We ran r2SCAN meta-GGA on TaZrN2(010) (C2/m) (4.6 Å film) and found that its density of states within about 0.2 eV of the Fermi level is 0.637 states/eV per atom.

We ran r2SCAN meta-GGA on the (100) surface of CoPtGeSi (Pmn21) (3.5 Å film) and found that its density of states within about 0.2 eV of the Fermi level is 0.563 states/eV per atom.

We ran WC on ZnIr2Si2(0001) (P-3m1) (5.5 Å film) and found that its density of states within about 0.2 eV of the Fermi level is 0.295 states/eV per atom.

When a (100) film of HfSi (about 14 Å thick, with Zr for the outermost Hf) is calculated with WC, the density of states within about 0.2 eV of the Fermi level is 0.523 states/eV per atom.

We ran DFT (PBEsol) on SnCuAg2(010) (P21/m) (6.8 Å film) and found that its density of states within about 0.2 eV of the Fermi level is 0.331 states/eV per atom.

We ran DFT (PBE) on Rh2Cu (I4/mcm) and found that its density of states within about 0.2 eV of the Fermi level is 1.377 states/eV per atom, its spin polarisation near the Fermi level is -14.87 % and its largest spin moment on one atom is 0.810 μB.

When a (11-20)-cut slab of HfB2 (about 8 Å thick, with Sc for the outermost Hf) is calculated with DFT (PBEsol), the density of states within about 0.2 eV of the Fermi level is 0.384 states/eV per atom.

We ran DFT (PBEsol) on the (010) surface of ZrTi2FeNi2 (P21/m) (6.2 Å film) (remark: doubtful) and found that its density of states within about 0.2 eV of the Fermi level is 0.861 states/eV per atom.

When the (010) surface of PtNiGeSi (P21/m) (5.4 Å film) is calculated with DFT (PBE), the density of states within about 0.2 eV of the Fermi level is 0.579 states/eV per atom.

When MoW2Nb2(100) (C2/m) (12.9 Å film) is calculated with DFT (PBE), the density of states within about 0.2 eV of the Fermi level is 0.610 states/eV per atom.

We ran DFT (PBEsol) on Fe2Sr3O5(010) (Immm) (7.6 Å film) and found that its density of states within about 0.2 eV of the Fermi level is 0.441 states/eV per atom, its spin polarisation near the Fermi level is -99.36 % and its largest spin moment on one atom is 2.833 μB.

When a (001)-cut slab of AuSr2C (about 10 Å thick, with As for the outermost Au) is calculated with DFT (PBE), the density of states within about 0.2 eV of the Fermi level is 0.938 states/eV per atom.

We ran DFT (PBE) on the (11-20) surface of MnCoS2 (R-3m) (5.3 Å film) and found that its density of states within about 0.2 eV of the Fermi level is 0.554 states/eV per atom, its spin polarisation near the Fermi level is -38.56 % and its largest spin moment on one atom is 3.733 μB.

We ran DFT-LDA on a two-dimensional (2D) nanosheet of TaSSe (P63mc) (3 layers) and found that its density of states within about 0.2 eV of the Fermi level is 0.808 states/eV per atom.

When the (010) surface of Ta2NbCN2 (Amm2) (18.5 Å film) is calculated with DFT (PBEsol), the density of states within about 0.2 eV of the Fermi level is 0.386 states/eV per atom.

We ran r2SCAN meta-GGA on the (11-20) surface of Ag2GaSn (P-6m2) (9.7 Å film) (remark: doubtful) and found that its density of states within about 0.2 eV of the Fermi level is 0.340 states/eV per atom.

We ran r2SCAN meta-GGA on VTiHfN3(010) (Imm2) (8.7 Å film) and found that its density of states within about 0.2 eV of the Fermi level is 0.367 states/eV per atom and its spin polarisation near the Fermi level is -20.20 %.

When a (111)-cut slab of Ag3Ni (about 9 Å thick, with Pt for the outermost Ag) is calculated with r2SCAN meta-GGA, the density of states within about 0.2 eV of the Fermi level is 0.836 states/eV per atom, the spin polarisation near the Fermi level is -63.99 % and the largest spin moment on one atom is 0.986 μB.

When MoTiGe2Si2(100) (C2) (6.3 Å film) is calculated with DFT (PBEsol), the density of states within about 0.2 eV of the Fermi level is 0.671 states/eV per atom.

We ran DFT-LDA on TiSe(10-10) (P63/mmc) (5.8 Å film) (remark: doubtful) and found that its density of states within about 0.2 eV of the Fermi level is 0.596 states/eV per atom.

We ran r2SCAN meta-GGA on Nb2Mo3 (I4/mmm) and found that its density of states within about 0.2 eV of the Fermi level is 0.524 states/eV per atom.

We ran r2SCAN meta-GGA on the (001) surface plane of testibiopalladite (PdSbTe) (13.3 Å film) and found that its density of states within about 0.2 eV of the Fermi level is 0.410 states/eV per atom.

We ran DFT-LDA on Al2CuAu(001) (P21/m) (6.3 Å film) (remark: doubtful) and found that its density of states within about 0.2 eV of the Fermi level is 0.382 states/eV per atom.

We ran DFT (PBEsol) on BiSn(100) (I-4m2) (18.6 Å film) (remark: doubtful) and found that its density of states within about 0.2 eV of the Fermi level is 0.492 states/eV per atom.